Computed values

We ran r2SCAN on orthorhombic Y4SnCBi (space group Cmcm, #63) and found that its imaginary dielectric function ε2 (interband only) at 0.5 eV is 28, its imaginary dielectric function ε2 (interband only) at 0.75 eV is 23, its imaginary dielectric function ε2 (interband only) at 1 eV is 15, its imaginary dielectric function ε2 (interband only) at 1.25 eV is 11, its imaginary dielectric function ε2 (interband only) at 1.5 eV is 9.6 and its imaginary dielectric function ε2 (interband only) at 2 eV is 12.
We ran r2SCAN+rVV10 on orthorhombic BaSb2Te4 (space group Fdd2, #43) and found that its E_form is -0.61 eV/atom.
When MgPtAuIn (space group P4mm) is calculated with r2SCAN, the mean ε2 over 800–2500 nm (interband only, no Drude term) is 37.
When orthorhombic NpEuN3 (space group Imma, #74) is calculated with r2SCAN, the magnitude of ms(Eu) with SOC is 6.26 Bohr magnetons, the magnitude of ms(Np) with SOC is 0.94 Bohr magnetons, the magnitude of ms(N) with SOC is 0.16 Bohr magnetons and the total spin mag. moment incl. SO coupling is 7.15 μB per formula unit.
When cubic AlAu2Zr3 (space group Fd-3m, #227) is calculated with r2SCAN (remark: metallic, and in good metals electrons carry most of the heat), the carrier thermal conductivity at 300 K according to the Wiedemann–Franz law is 3.6 W m⁻¹ K⁻¹, the B/G is 2.91, the longitudinal sound velocity vL is 4.44 km s⁻¹, the speed of sound (transverse waves) is 2.15 km s⁻¹, the Debye-averaged speed of sound is 2.42 km s⁻¹, the TD is 267 K and the minimum lattice thermal conductivity is 0.67 W m⁻¹ K⁻¹.
When cubic GaRhTiMg (space group F-43m, #216) is calculated with r2SCAN+SOC, the energy separation of the spin-split valence bands is 0.00 meV, the k-linear spin-splitting coefficient of the valence band is 0.06 eV Å, the spin splitting of the conduction band is 0.00 meV and the conduction-band spin-splitting coefficient α is 0.06 eV Å.
When tetragonal CaSiP2 (space group I-42d, #122) is calculated with r2SCAN+SOC, the energy separation of the spin-split valence bands is 0.00 meV and the spin splitting of the conduction band is 3 meV.
When triclinic Mn3TeO8 (space group P1, #1) is calculated with HSE06, the calculated smallest direct gap is 2.27 eV and the calculated band gap with SOC is 2.23 eV.
When rhombohedral PaY3Na3Se8 (space group R-3m, #166) is calculated with r2SCAN+rVV10, the Na-site Vzz is -0.082 ×10²¹ V/m², the electric field gradient asymmetry η at the sodium nucleus is 0.22, the unsigned quadrupole coupling constant (QCC) of Na is 0.207 MHz, the highest Na NQR frequency is 0.104 MHz, the Y-site Vzz is 1.05 ×10²¹ V/m² and the electric field gradient asymmetry η at the yttrium nucleus is 0.51.
We ran r2SCAN on orthorhombic RuEuB4 (space group Pbam, #55) and found that its B–B nearest-neighbor distance is 1.72 angstrom, its first-neighbor distance r(Ru–B) is 2.28 angstrom and its first-neighbor distance r(Eu–B) is 2.67 angstrom.
We ran r2SCAN shifted to the HSE06 gap+SOC on RbKUS4 (space group Cmcm) and found that its calculated absorption onset energy minus bandgap is 0.18 eV, its direct absorption edge (α = 10 μm⁻¹) is 1.39 eV, its direct-transition absorption coefficient α(589 nm) is 11 per μm and its ideal solar cell efficiency for a 0.5 μm thick absorber with direct absorption only is 27.4 %.
When monoclinic IrRh (space group C2/m, #12) is calculated with r2SCAN, the average volume per atom is 14.0 A^3/atom.
We ran r2SCAN on Sr3NiGa3 (space group C2/m) and found that its plasma frequency is 2.76 eV, its vF,rms is 3.59 ×10⁵ m/s, its figure of merit ρ0λ is 24.9 ×10⁻¹⁶ Ω m², its lowest plasma frequency ωp is 1.40 eV, its largest principal plasma frequency is 4.30 eV and its product of resistivity and electron mean free path along the most favourable axis is 10.9 ×10⁻¹⁶ Ω m².
When monoclinic HfYCa2P4 (space group P2/m, #10) is calculated with r2SCAN, the first-neighbor distance r(Hf–P) is 2.66 angstrom, the first-neighbor distance r(Y–P) is 2.79 angstrom and the first-neighbor distance r(Ca–P) is 2.85 angstrom.
When monoclinic NpAgBr5 (space group C2/c, #15) is calculated with r2SCAN+U, the average QTAIM charge of Ag is 0.54 e, the average QTAIM charge of Np is 2.17 e and the average QTAIM charge of Br is -0.54 e.
When tetragonal AlPt2ScBa (space group I-4m2, #119) is calculated with r2SCAN, the imaginary dielectric function ε2 (interband only) at 0.5 eV is 67, the imaginary dielectric function ε2 (interband only) at 0.75 eV is 28, the imaginary dielectric function ε2 (interband only) at 1 eV is 25, the imaginary dielectric function ε2 (interband only) at 1.25 eV is 23, the imaginary dielectric function ε2 (interband only) at 1.5 eV is 17 and the imaginary dielectric function ε2 (interband only) at 2 eV is 16.
We ran r2SCAN shifted to the HSE06 gap on Rb2Li3AlO4 (space group Ibam) and found that its a-axis refractive index at 589 nm is 1.65, its n (E ∥ b, λ = 589 nm) is 1.65 and its refractive index for 589 nm light polarised parallel to the c-axis is 1.67.
We ran r2SCAN+U on NiSbAsO6 (space group P-31c) and found that its Ni-site Vzz is -0.46 ×10²¹ V/m², its electric field gradient asymmetry η at the nickel nucleus is 0.00, its unsigned quadrupole coupling constant (QCC) of Ni is 1.79 MHz, its highest Ni NQR frequency is 0.897 MHz, its Sb-site Vzz is 7.26 ×10²¹ V/m² and its electric field gradient asymmetry η at the antimony nucleus is 0.00.
When monoclinic Pd3NiK3O8 (space group C2/m, #12) is calculated with r2SCAN+U, the number of electrons in occupied 2p states per O atom is 5.0 and the normalized first moment of the occupied O 2p projected density of states about the VBM is -3.50 eV.
We ran HSE06 on monoclinic NbPb2Na3S6 (space group C2/m, #12) and found that its calculated smallest direct gap is 1.18 eV, its calculated band gap with SOC is 1.08 eV and its calculated min. direct gap (incl. SOC) is 1.12 eV.
When orthorhombic NbZr2Ge6 (space group C222, #21) is calculated with r2SCAN, the number of electrons in occupied 4p states per Ge atom is 2.6 and the centre of gravity of the occupied Ge 4p states with respect to the Fermi energy is -3.20 eV.
When BaAu4Ga4 (space group P42/nmc) is calculated with r2SCAN, the average volume per atom is 20.8 A^3/atom.
We ran r2SCAN on tetragonal IrHf2Ge2 (space group P4/mbm, #127) and found that its first-neighbor distance r(Ir–Ge) is 2.47 angstrom and its first-neighbor distance r(Hf–Ge) is 2.73 angstrom.
When orthorhombic RuTi2Zr (space group Immm, #71) is calculated with r2SCAN, the unscreened Drude ħω_p is 3.88 eV, the lowest of the three principal unscreened plasma energies is 3.62 eV, the energy of the lowest-lying plasmon is 9.67 eV, the solar-weighted absorptance of an optically thick sample is 41 %, the daylight transmittance of a 10 nm film is 16 % and the width of the photon-energy range with hyperbolic dispersion is 0.00 eV.
We ran r2SCAN on monoclinic Zn3Rh2Ba2 (space group C2/m, #12) and found that its D(EF) is 0.51 per eV per atom.
We ran r2SCAN on monoclinic GaAu4Y (space group P2/m, #10) and found that its number of electrons in occupied 4d states per Y atom is 2.2, its centre of gravity of the occupied Y 4d states with respect to the Fermi energy is -3.21 eV, its number of electrons in occupied 5d states per Au atom is 9.6, its centre of gravity of the occupied Au 5d states with respect to the Fermi energy is -4.86 eV, its number of electrons in occupied 4s states per Ga atom is 1.5 and its centre of gravity of the occupied Ga 4s states with respect to the Fermi energy is -6.21 eV.
When cubic Ru2Am2O7 (space group Fd-3m, #227) is calculated with r2SCAN, the calculated insulating-spin bandgap is 0.70 eV.
We ran r2SCAN on tetragonal Ga5IrCo4 (space group P4/mmm, #123) and found that its logarithmic derivative of the magnetic moment with respect to volume is 2.54 and its bulk modulus −V(∂P/∂V) is 194 GPa.
When tetragonal Ga2Mn2YC (space group P4/mmm, #123) is calculated with r2SCAN, the calculated bandgap energy is 0.00 eV.
We ran r2SCAN+rVV10 on orthorhombic CuBi2CsS4 (space group Cmc21, #36) and found that its B/G is 1.56, its longitudinal sound velocity vL is 3.09 km s⁻¹, its speed of sound (transverse waves) is 1.82 km s⁻¹, its Debye-averaged speed of sound is 2.01 km s⁻¹, its TD is 203 K and its minimum lattice thermal conductivity is 0.43 W m⁻¹ K⁻¹.
When Rb3PuBr6 (space group P21/c) is calculated with HSE06, the calculated bandgap energy is 3.61 eV.
When tetragonal Ga4Ru5Mo (space group P4/mmm, #123) is calculated with r2SCAN, the shear modulus G is 95.5 GPa, the E-modulus is 253 GPa, the negative ratio of transverse to axial strain is 0.32, the mass density is 10.7 g/cc, the bulk modulus −V(∂P/∂V) is 237 GPa and the Ranganathan–Ostoja-Starzewski anisotropy index is 0.67.